DFT results

| Compound | Space group | Case | Method | Remark | Result |
|---|---|---|---|---|---|
| Al3N2P | I-4m2 | - | GGA-PBEsol | - | density of states within about 0.4 eV of the Fermi level 0.052 states/eV per atom |
| Mn3PtN | P-4m2 | neutral manganese vacancy (VMn) (site 1 of 2), 40 atoms/cell | N12 | - | density of states within about 0.4 eV of the Fermi level 0.825 states/eV per atom; spin polarisation near the Fermi level -0.10 %; net spin moment of the cell 4.628 μB; largest spin moment on one atom 3.177 μB |
| Ni5InSe | P4/mmm | S substituting for Se, 1 in 4 | GGA-PBEsol | - | density of states within about 0.4 eV of the Fermi level 0.590 states/eV per atom |
| Sr3ScTi2O9 | P-3m1 | - | r2SCAN+SOC | - | density of states within about 0.4 eV of the Fermi level 0.417 states/eV per atom |
| TaMoN | P4/nmm | rhenium incorporated on the tantalum sublattice (ReTa), 1 of 8 replaced | HSE | - | density of states within about 0.4 eV of the Fermi level 0.263 states/eV per atom |
| D022 Pd3In | - | nickel incorporated on the palladium sublattice (NiPd) (site 1 of 2), 1 of 24 replaced | GGA-PBEsol | - | density of states within about 0.4 eV of the Fermi level 0.642 states/eV per atom |
| PdNiGa | P4/nmm | silver incorporated on the palladium sublattice (AgPd), 1 of 8 replaced | HSE | - | density of states within about 0.4 eV of the Fermi level 0.335 states/eV per atom |
| Ag5Pb2O6 | P-31m | Al substituting for Pb, 1 in 4 | r²SCAN | - | density of states within about 0.4 eV of the Fermi level 0.068 states/eV per atom |
| Sn6GeSi3 | R3m | neutral Sn-on-Si antisite (next to 1 Ge and 3 Si), 30-atom cell | TPSS | doubtful | density of states within about 0.4 eV of the Fermi level 0.137 states/eV per atom |
| CeAu4Zn2 | I4/mmm | - | GGA-PBEsol | - | density of states within about 0.4 eV of the Fermi level 1.474 states/eV per atom; spin polarisation near the Fermi level 38.26 %; largest spin moment on one atom 0.478 μB |
| YSi3 | I4/mmm | gadolinium incorporated on the yttrium sublattice (GdY) (site 1 of 2), 1 of 8 replaced | PBEsol+U+SOC | - | density of states within about 0.4 eV of the Fermi level 0.369 states/eV per atom; net spin moment of the cell 6.973 μB; largest spin moment on one atom 6.863 μB; largest orbital moment on one atom, in size 0.002 μB |
| Ca2AgGa3Ge4 | P-4m2 | copper incorporated on the silver sublattice (CuAg), 25% Cu doping | DFT-LDA | - | density of states within about 0.4 eV of the Fermi level 0.303 states/eV per atom |
| Sc2SbO2 | I4/mmm | Bi substituting for Sb, 1 in 5 | r²SCAN | - | density of states within about 0.4 eV of the Fermi level 0.122 states/eV per atom |
| WTi3C4 | I4/mmm | - | HSE | - | density of states within about 0.4 eV of the Fermi level 0.233 states/eV per atom |
| monoclinic Nb6C5 | - | lead incorporated on the niobium sublattice (PbNb) (site 2 of 2), 1 of 18 replaced | HSE | - | density of states within about 0.4 eV of the Fermi level 0.287 states/eV per atom |
| Pd2Al | Pnma | - | v2-sregTM | - | density of states within about 0.4 eV of the Fermi level 0.357 states/eV per atom |
| Sc3HfPt12 | P4/mmm | - | rMS-RPBEl | - | density of states within about 0.4 eV of the Fermi level 0.519 states/eV per atom |
| La3In4Ge | I4/mcm | thallium incorporated on the indium sublattice (TlIn), 1 of 16 replaced | MS-PBEl | doubtful: the cells may differ in a second way, such as a distortion that only some of them made, so their differences needn't come from the stated change | density of states within about 0.4 eV of the Fermi level 0.612 states/eV per atom |
| CaSc2In9 | P4/mmm | neutral calcium self-interstitial (Ca_i), 24 atoms/cell | r²SCAN | - | density of states within about 0.4 eV of the Fermi level 0.430 states/eV per atom |
| Ba2HfFeO6 | Fm-3m | neutral antisite hafnium on the barium sublattice (HfBa), 30 atoms/cell | GGA-PBEsol | doubtful: the cells may be in different spin or electronic states, so their differences needn't come from the stated change | density of states within about 0.4 eV of the Fermi level 0.293 states/eV per atom; spin polarisation near the Fermi level -24.38 %; net spin moment of the cell 13.55 μB; largest spin moment on one atom 3.688 μB |
| TiV3In2C2 | P3m1 | neutral antisite indium on the titanium sublattice (In_Ti), 32 atoms/cell | HSE | - | density of states within about 0.4 eV of the Fermi level 0.433 states/eV per atom |
| Y3NiGa3Si2 | P31m | - | SOGGA11 | - | density of states within about 0.4 eV of the Fermi level 0.442 states/eV per atom |
| CaYPd6 | P-6m2 | - | HISS | - | density of states within about 0.4 eV of the Fermi level 0.240 states/eV per atom |
| TaNiGe | P-62m | neutral germanium vacancy (VGe) (next to 3 Ni and 6 Ta), 27 atoms/cell | r²SCAN | - | density of states within about 0.4 eV of the Fermi level 0.662 states/eV per atom |